Crystal	Case	Functional	Remark	Result
Co(0001) (clean surface)	C atom (in CH3; bonded to 3 H, and to 3 Co of the surface) of reacted ZnMe2 (split into CH3Zn (on Co) and CH3 (on Co)), at a coverage of 1.19/nm²	r2SCAN on r2SCAN+rVV10 geometries	other products may be lower	Bader charge of C (ground state) -0.47 e; Bader charge of C (with the core hole, counting its charge) -1.24 e; adsorbate's gain of Bader electrons with the core hole (which overstates the charge transfer) 0.65
α-quartz SiO₂(10-10) with 7.6 vicinal OH/nm²	C atom (bonded to 3 H and Al; C-Al 1.96 Å) of intact adsorbed AlMe2Cl, at a coverage of 0.76/nm²	r2SCAN on r2SCAN+rVV10 geometries	-	Bader charge of C (ground state) -0.67 e; Bader charge of C (with the core hole, counting its charge) -1.37 e; adsorbate's gain of Bader electrons with the core hole (which overstates the charge transfer) 0.08
fluorinated wurtzite ZnO(10-10) (F coverage 11.9 nm⁻²)	C atom (bonded to O and 2 C; one of 2 alike) of intact adsorbed acetylacetone (enol), at a coverage of 0.75/nm²	r2SCAN on r2SCAN+rVV10 geometries	the surface is metastable, as it has a lower form; at best metastable, as a reacted form is lower; a bond of the surface opens; less sure, as electrons probably drifted into a level that the hole pulls down	Bader charge of C (with the core hole, counting its charge) -0.37 e; adsorbate's gain of Bader electrons with the core hole (which overstates the charge transfer) 0.23
clean InP(110) surface	C atom (bonded to H, N and C; one of 2 alike) of intact adsorbed pyridine, at a coverage of 0.68/nm²	r2SCAN on r2SCAN+rVV10 geometries	less sure, as electrons probably drifted into a level that the hole pulls down	Bader charge of C (with the core hole, counting its charge) -0.71 e; adsorbate's gain of Bader electrons with the core hole (which overstates the charge transfer) 0.33
bare monoclinic HfO2(-111)	C atom (bonded to O and Co) of intact adsorbed CoCp(CO)2, coverage 0.76 per nm²	r2SCAN on r2SCAN+rVV10 geometries	less sure, as electrons probably drifted into a level that the hole pulls down	Bader charge of C (with the core hole, counting its charge) 0.19 e; adsorbate's gain of Bader electrons with the core hole (which overstates the charge transfer) 0.23
clean β-Si₃N₄(10-10) surface	C atom (bonded to 3 H and C) of intact adsorbed acetic acid, at a coverage of 0.76/nm²	r2SCAN on r2SCAN+rVV10 geometries	at best metastable, as a reacted form is lower; a bond of the surface opens	Bader charge of C (ground state) 0.07 e; Bader charge of C (with the core hole, counting its charge) -1.12 e; adsorbate's gain of Bader electrons with the core hole (which overstates the charge transfer) 0.17
Cu(111) (clean surface)	C atom (bonded to 3 H and N; one of 4 alike) of intact adsorbed SiH2(NMe2)2, at a coverage of 1.14/nm²	r2SCAN on r2SCAN+rVV10 geometries	-	Bader charge of C (ground state) 0.37 e; range of the initial-state C 1s shifts over the like atoms (highest less lowest) 0.16 eV
AlN(0001), with three F for every four top Al atoms	C atom (in C2H5; bonded to 3 H and C, and to Al of the surface) of reacted ZnEt2 (split into C2H5Zn (on F) and C2H5 (on Al)), coverage 1.00 per nm²	r2SCAN on r2SCAN+rVV10 geometries	the slab has an unscreened polarization field; other products may be lower	Bader charge of C (ground state) -0.20 e; Bader charge of C (with the core hole, counting its charge) -1.20 e; adsorbate's gain of Bader electrons with the core hole (which overstates the charge transfer) 0.17
additional C atom in a-W₄N	one cell, ground-state site, nearest neighbors W at 2.05, 2.06, 2.15, 2.17, 2.31 and 2.36 Å	r2SCAN	a most stable site has a host atom moved to another place, and a lower one may have been missed; a learned potential made the glass	Bader charge of C -1.53 e; rough partial volume of C 4.2 Å³; largest displacement of a host atom (one of N) 4.05 Å
clean β-Ga₂O₃(010) surface	C atom (bonded to O and 2 C) of intact adsorbed acetylacetone (enol), at a coverage of 0.73/nm²	r2SCAN on r2SCAN+rVV10 geometries	the surface is metastable, as it has a lower form; at best metastable, as a reacted form is lower; a bond of the surface opens; less sure, as electrons probably drifted into a level that the hole pulls down	Bader charge of C (with the core hole, counting its charge) -0.32 e; adsorbate's gain of Bader electrons with the core hole (which overstates the charge transfer) 0.37
hydroxylated anatase TiO₂(001) surface (4.7 terminal OH/nm²)	C atom (in C7H18NSi, which has no bond to the surface; bonded to 2 H, N and C; one of 2 alike) of reacted trimethyl(pyrrolidino)silane (turned into C7H18NSi (with H from the slab, with no bond to the surface)), at a coverage of 0.78/nm²	r2SCAN on r2SCAN+rVV10 geometries	the real surface's full reconstruction is left out; other products may be lower	Bader charge of C (ground state) 0.27 e; Bader charge of C (with the core hole, counting its charge) -0.78 e; adsorbate's gain of Bader electrons with the core hole (which overstates the charge transfer) 0.08; range of the initial-state C 1s shifts over the like atoms (highest less lowest) 0.17 eV
Si(100)-(2×1), with one NH2 and one H on each dimer, and every NH2 on the same side of the row	C atom (in C5H2F6O2; bonded to 2 C and O) of reacted hexafluoroacetylacetone (enol) (inserted into a surface Si-Si bond), coverage 0.85 per nm²	r2SCAN on r2SCAN+rVV10 geometries	other products may be lower	Bader charge of C (ground state) 0.52 e